Simulation summary

Task: estimate the r2SCAN+SOC result for Bi substituting for Te in Cu₂CdGeTe₄ (I-42m) (1 of 16 replaced) (remark: doubtful: it includes the strain energy of another functional's geometry).
Answer: substitutional energy 1.09 eV

Task: estimate the MS-PBEl result for In substituting for Au in A15 V3Au (Pm-3n) (1 in 8) (remark: doubtful: it includes the strain energy of another functional's geometry).
Answer: substitutional energy 0.84 eV

Task: estimate the r2SCAN result for Ca substituting for Mg (site 1 of 2) in Mg3WPt12 (P4/mmm) (1 in 6).
Answer: substitutional energy 0.06 eV

Task: estimate the r2SCAN result for Ti substituting for vanadium in CaV₂O₄ (Cmcm) (1 of 12 replaced).
Answer: substitutional energy -0.98 eV

Task: estimate the PET-OMat-S (machine-learned potential) result for Bi substituting for Cu in 2H-YCuO₂ (P6₃/mmc) (1 of 8 replaced).
Answer: substitutional energy 1.68 eV

Task: estimate the LDA result for Cl substituting for S (site 3 of 3) in TaMo₃S₆Se₂ (P-6m2) (1 of 18 replaced) (remark: doubtful: it includes the strain energy of another functional's geometry).
Answer: substitutional energy 0.86 eV

Task: estimate the HSE06+D3(BJ) result for Br substituting for Se (site 3 of 3) in ordered GaSe₀.₇₅S₀.₂₅ (Pmc2₁) (1 of 12 replaced) (remark: doubtful: it includes the strain energy of another functional's geometry).
Answer: substitutional energy 1.21 eV

Q: What does HSE06 give for Ag substituting for Sr in SrCa2WN4 (Pmn21) (1 in 4) (remark: doubtful: it includes the strain energy of another functional's geometry)?
A: The substitutional energy is 4.99 eV.

Q: What does SevenNet-0 (machine-learned potential) give for Ge substituting for Al in NbCo₃Ni₃Al (Amm2) (1 of 4 replaced)?
A: The substitutional energy is 0.69 eV.

Q: What does r2SCAN+D3(BJ)+SOC give for Sr substituting for Cs in Cs₂PdH₂ (I4/mmm) (1 of 10 replaced) (remark: doubtful: it includes the strain energy of another functional's geometry)?
A: The substitutional energy is -0.24 eV.

Q: What does HSE06 give for N substituting for O (next to 2 Ir and 1 W) in IrWO5 (Amm2) (1 in 20) (remark: doubtful)?
A: The substitutional energy is 2.83 eV.

Q: What does r2SCAN give for O substituting for C (next to 6 Zr) in ZrTaCSn (P-3m1) (1 of 8 replaced)?
A: The substitutional energy is -2.66 eV.

Q: What does r2SCAN give for Ge substituting for O (site 2 of 2) in SrNi₄O₈ (R-3m) (1 of 16 replaced) (remark: doubtful)?
A: The substitutional energy is 0.12 eV.

Q: What does r2SCAN give for Ge substituting for Al (site 1 of 5) in Ti₃Ru₈Al₅ (I4mm) (1 of 10 replaced)?
A: The substitutional energy is 0.26 eV.

Task: estimate the HSE06 result for O substituting for C (next to 1 Hf and 5 Ti) in Hf₂Ti₃C₄ (C2/m) (1 of 12 replaced).
Answer: substitutional energy -3.53 eV

Q: What does HSE06 give for Hf substituting for Zr (site 1 of 2) in Zr₃Ir₂NiZn₂Ga (Cm) (1 of 9 replaced)?
A: The substitutional energy is 0.04 eV.

Task: estimate the PBEsol result for Ga substituting for Sb in filled skutterudite SrRu₄Sb₁₂ (1 of 24 replaced).
Answer: substitutional energy 0.83 eV

Task: estimate the r2SCAN result for Si substituting for As (site 3 of 3) in Al₅BN₃As₃ (P3m1) (1 of 12 replaced).
Answer: substitutional energy 1.21 eV

Q: What does PBEsol give for Ba substituting for Rb in ordered Cs₀.₅Rb₀.₅BrF (I4mm) (1 of 5 replaced)?
A: The substitutional energy is -2.59 eV.

Task: estimate the PBEsol result for Sc substituting for Ca in CaWO₄ (I4₁/a) (1 of 8 replaced).
Answer: substitutional energy 1.08 eV

Task: estimate the SevenNet-l3i5 (machine-learned potential) result for Se substituting for O in IrO₂ (Pa-3) (1 of 16 replaced).
Answer: substitutional energy 3.96 eV

Task: estimate the OFR2 result for Au substituting for Hf in Hf₂Ge (I4/mcm) (1 of 16 replaced) (remark: doubtful: it includes the strain energy of another functional's geometry).
Answer: substitutional energy 1.99 eV

Q: What does r2SCAN give for Al substituting for Ga in Ir₂Ni₅Ga (Fmmm) (1 of 4 replaced)?
A: The substitutional energy is -0.65 eV.

Task: estimate the r2SCAN+rVV10 result for Ga substituting for Fe in MnFe₂Ni₂ (R-3m) (1 of 14 replaced) (remark: doubtful: it includes the strain energy of another functional's geometry).
Answer: substitutional energy -0.62 eV